HSE06 on r2SCAN geometries predicts that an O atom (bonded to 2 Ga and 2 Zn; 2.44 Å from the defect) at interstitial H (charge +1; as a hydroxyl; nearest metals Zn at 2.3 Å, Zn at 2.3 Å, Zn at 2.5 Å, In at 2.6 Å and Ga at 2.9 Å) in amorphous InGaZnO4 (remark: such values missed their lab check; a learned potential made the glass) has an electric quadrupole coupling constant C_Q of the O-17 nucleus of 4.39 MHz.